Compound, Space group, Case, Method, Remark, Result
4H-SiC (P63mc) with Ge on 0.781% of the C sites (3.8×10²⁰ cm⁻³), -, "periodic array of neutral dopants, site beside 4 Si (quasi-cubic), at the undoped r2SCAN lattice, site symmetry 3m, no spin-orbit coupling", r²SCAN, "not checked against measurements; another form is close in energy, and other methods may prefer it", free carriers per dopant in the host bands 0.00
S replacing Si at the Σ3 (111)[1-10] symmetrical tilt grain boundary in C1 NiSi2, -, solute concentration at the boundary of 1 atom/0.88 nm², RPBE, not checked against measurements, "Rice-Wang ΔW_sep per solute, most favorable free-surface site on either side of the fracture (< 0 embrittling) 0.07 eV"
amorphous In-Ga-Zn-O (In:Ga:Zn = 1:1:4), -, "Zn atom (bonded to 5 O; to 4 O without the defect; 3.64 Å from the defect) at an O vacancy (charge +2; the missing O was bonded to 1 In and 3 Zn; nearest metals In at 1.6 Å, Zn at 2.5 Å, Zn at 2.5 Å, Zn at 2.7 Å and Ga at 3.0 Å)", r²SCAN, "not checked against measurements; a learned potential made the glass; without the cell's charged background, about 0.2 eV higher per unit of positive charge; with the core hole its sign may differ", initial-state Zn 1s core-level binding energy shift relative to the Zn average in the defect-free film 0.46 eV; initial-state Zn 1s core-level binding energy shift relative to the same atom in the defect-free structure 0.07 eV
LaIr2B2C, No. 139, geometry optimized at the r²SCAN level, PBEsol + Boltzmann transport with a constant mean free path, the same calculation in r2SCAN missed its lab check, "ordinary RH at 295 K (H ∥ a, low-field limit, negative if electron-like) 3.78 ×10⁻¹⁰ m³/C; low-field ordinary Hall coefficient RH at 295 K for B ∥ c 1.98 ×10⁻¹⁰ m³/C; ordinary RH at 295 K (low-field limit, directional average, negative if electron-like) 3.18 ×10⁻¹⁰ m³/C"
the gas-phase silylation PtCl2(CO)2 + SiH4 → Pt(SiH3)Cl(CO)2 + HCl, -, -, ωB97X-D3(BJ), -, d(Pt–Si) of the new bond in the first product 2.36 Å; first-product Mayer bond order for the newly created Pt–Si bond 0.83; Hirshfeld atomic charge of platinum in product 1 0.20 e; length of the newly formed H–Cl bond in the second product 1.28 Å; MBO(H–Cl) for the new bond in the second product 0.99
"initially bare β-Si3N4(10-10), after replacing 3.0 N per nm² by 3 F each", -, 1.32 nm² cell, HSE06//r²SCAN+rVV10, "a rebuilt layer, which a real surface needn't reach", "change in the vacuum level from the unmodified surface, with potentials aligned deep in the slab 0.85 eV"
corundum (aluminum oxide), -, substitutional C on the O site, r²SCAN with HSE06 band edges, -, zero-phonon transition energy for electron capture by the q = 0 defect 4.18 eV; structural relaxation energy after a defect of charge 0 captures an electron 1.34 eV; average phonon energy for electron capture in charge state 0 82 meV; lower bound to the Huang-Rhys S factor for electron capture at a centre in charge state 0 16.3; classical activation energy for non-radiative electron capture by a centre of charge 0 1.51 eV; emission FWHM at room temperature for electron capture in charge state 0 0.81 eV
CH2NH on Mo(110), -, -, optB88-vdW//rev-vdW-DF2, the same calculation in rev-vdW-DF2 missed its lab check on binding energies, "G_ads (harmonic), 10 Pa, 200 °C -1.28 eV; G_ads (harmonic), 10 Pa, 300 °C -1.01 eV; G_ads (harmonic), 10 Pa, 400 °C -0.74 eV"
Cl substituting for Cu at the metastable form of the coincidence interface of Al-terminated θ-CuAl2(001) with N-terminated WC-type TaN(0001), -, "one solute per 1.08 nm² of interface, lattice-matched at 3:15 surface cells with a 15° twist, mismatch strain of 0.1% and -3.7% taken up by TaN", r²SCAN, "not checked against measurements; an idealized interface, with no sites tried inside the TaN; the clean interface may be only metastable; a lower structure may exist; the fracture surfaces are metastable; a lower, rearranged form isn't counted; the conductor would break within itself first", "ΔEFS of a substitutional solute, bulk CuAl2 site to CuAl2 fracture surface (negative if bound) -3.99 eV"
unmodified (-111) face of monoclinic-phase ZrO2, -, "reaction Zr* + HfCl4(g) → [1 Hf in Zr's place]* + ZrCl4(g) at a top Zr atom (originally bonded to 6 O), 1.33 nm² surface cell", ωB97M-V//r²SCAN+rVV10, not checked against measurements, conversion energy ΔE_conv 0.03 eV
"wz-AlN:Mg,Zr with 8.33% Mg and 8.33% Zr as percentages of all cation sites", -, "(0001) film, +2% biaxial strain, one Al40Mg4Zr4N48 SQS, single-domain", r²SCAN+rVV10, -, clamped-ion piezoelectric coefficient e33 -0.34 C/m2; internal-strain contribution to the piezoelectric constant e33 2.78 C/m2; clamped-ion elastic constant C33 393 GPa
reaction (Cp)* → CHCHCHCHCH* on Si-terminated PtSi(011) (axes b < a < c), -, -, rev-vdW-DF2, not checked against measurements, "energy change of the surface reaction, each species adsorbed on its own 0.30 eV"
amorphous HfO2 with 6.7 OH per nm², -, "MoO2Cl2 adsorbed on a full inhibitor layer of aniline (bound by aniline + OH* → C6H6N* + H2O; 4.2 per nm²), less one molecule per cell,, 1.19 nm² cell", transition-state theory on optB88-vdW//r²SCAN+rVV10, "not checked against measurements; one patch of a glass that a learned potential made; the adsorbed precursor has a lower state, perhaps behind a barrier; with estimated vibrations", "activation energy of non-dissociative desorption at 400 °C (Arrhenius) 1.13 eV; lg(k_des/s⁻¹), molecular desorption, T = 250 °C 7.4; lg(k_des/s⁻¹), molecular desorption, T = 400 °C 9.8; lg(k_des/s⁻¹), molecular desorption, T = 550 °C 11.4"
elementary step Rh(CH3)(CO)2* + H* → Rh(CO)2* + CH4* on Al/Rh-terminated RhAl(110), -, -, RPBE//rev-vdW-DF2, -, Ea relative to separately adsorbed reactants 0.64 eV
cubic yttria, -, "Y vacancy, charge 0, spin 1/2, on the Y site with 6 O at a mean 2.28 Å, about C2 symmetry, nucleus: Y with 6 O at 2.19 to 2.61 Å, 2.61 Å from the atom with the most spin, mean of 2 alike", HSE, the isotropic part lacks core polarization, ⁸⁹Y principal hyperfine coupling constant (smallest in magnitude) 0.94 MHz; yttrium-89 principal hyperfine coupling of intermediate magnitude 1.55 MHz; largest-magnitude principal component of A(⁸⁹Y) 1.62 MHz
Ti(OEt)4 adsorbed on bare C54-TiSi2(001), -, "not dissociated, surface concentration 0.64E14 cm-2", r²SCAN+rVV10, "the thin slab distorts; the surface is metastable, as it has a lower form", net Bader charge of the adsorbate -0.56 e; adsorption-induced work function change -0.49 eV
gas-phase dissociative electron attachment e⁻ + InCl3(NMe3) → InCl2(NMe3)⁻ + Cl, -, -, r²SCAN-D4//ωB97X-D3(BJ), not checked against measurements, thermodynamic energy threshold E_thr at 0 K 1.49 eV
amorphous In-Zn oxide (In:Zn = 1:2), -, "O atom (bonded to 4 Zn; 3.53 Å from the defect) at an O vacancy holding two H (charge +2; as one H on metal and a hydroxyl; the missing O was bonded to 2 In and 2 Zn; nearest metals Zn at 1.9 Å, In at 2.0 Å, In at 2.3 Å, Zn at 3.0 Å and Zn at 3.5 Å)", HSE06 on r²SCAN geometries, such values missed their lab check; a learned potential made the glass, nuclear quadrupole coupling constant C_Q of ¹⁷O 0.93 MHz
amorphous In-Ga-Zn oxide (In:Ga:Zn = 1:3:2), -, "Ga atom (bonded to 5 O; 3.97 Å from the defect) at an O vacancy (charge +2; the missing O was bonded to 2 In and 1 Zn; nearest metals In at 2.2 Å, In at 2.5 Å, Zn at 2.7 Å, Ga at 3.4 Å and Ga at 3.5 Å)", HSE06 on r²SCAN geometries, such values missed their lab check; a learned potential made the glass; includes a lasting rearrangement of the glass, ⁷¹Ga C_Q -12.4 MHz
Cu/Al(111) (single adatom), -, -, GGA-PBEsol, the same calculation in r2SCAN+rVV10 missed its lab check on barriers, minimum activation energy for surface diffusion by hopping 0.018 eV; activation barrier for atomic exchange between the adatom and the surface layer 0.462 eV
bulk cobalt, P63/mmc, etch reaction Co(s) + 2 HCl(g) + 2 CO(g) → CoCl2(CO)2(g) + H2(g), r²SCAN+rVV10, another spin state is close in energy, ΔE_rxn per atom removed (overall reaction) -1.05 eV
In-Ga-O in the amorphous phase (In:Ga at. ratio 3:1), -, "O atom (neighbours Ga at 1.82 Å (which has 4 O), In at 2.14 Å (5 O), In at 2.19 Å (5 O)), defect-free quenched configuration #3", LAK ΔSCF on r²SCAN geometries, not checked against measurements; a learned potential made the glass, ΔBE(O 1s) relative to the O mean in the defect-free film 0.20 eV
Cu2O, Pn-3m, Be on Cu's site, HSE, this method missed its lab check, highest stable defect charge state 1 e; lowest stable defect charge state -1 e
"B-doped 4H-SiC (P6₃mc, 3.0×10²¹ cm⁻³, 6.25% of Si sites substituted)", -, "neutral dopants periodically arranged on hexagonal sites (4 C neighbors, symmetry 3m), undoped lattice constants from r2SCAN, SOC omitted", HSE06 on r²SCAN geometries, "not checked against measurements; another form is close in energy, and other methods may prefer it", energy shift on doping of the lowest component of the split conduction band minimum 0.147 eV; spectral weight of the lowest sublevel of the split CBM 69 %; energy of the second-lowest split conduction-band-edge level in the doped crystal relative to the undoped edge 0.455 eV; spectral weight of the second-lowest level of the split conduction band edge 23 %; change in energy on doping of the third-lowest component of the split conduction band edge 0.496 eV; spectral weight of the third-lowest level into which the conduction band edge splits 7 %